formula & case & theory & remark & final-state term of ΔEB(Al 2p3/2) relative to the substrate peak [eV] \\
\hline
AlN(0001), with three F for every four top Al atoms & surface Al atom (bonded to F and 3 N; 1.7 Å below the adsorbate-free surface's top heavy atom) beside intact adsorbed HNMe2, coverage 1.00 per nm² & r2SCAN ΔSCF on r2SCAN+rVV10 geometries & its lab check passed, but had no case like this; the slab has an unscreened polarization field; a bond of the surface opens & 0.41 \\